Compound	System	Theory	Remark	Mean H-O ICOHP for added hydrogen bonded to 1 O [eV]	⟨ICOBI⟩(H–O), added H, CN_O = 1
bare SrO-terminated tetragonal SrTiO3(001) after adsorption of 2.5 HBr per nm²	cell area 1.21 nm²	r2SCAN+rVV10	from a provisional projection	-9.25	0.72